First-principles data

monoclinic PtNb2S4Se2 (C2/m)
functional: r2SCAN+D3(BJ)
lattice constant a: 12.17 Å
lattice constant b: 3.308 Å
lattice constant c: 9.936 Å
density: 6.111 g/cm³
mean distance to the nearest neighbour: 2.424 Å
β of the conventional cell: 115.0 °

trigonal HgP2 (P-3m1)
functional: rVV10
lattice constant a: 3.327 Å
lattice constant c: 7.538 Å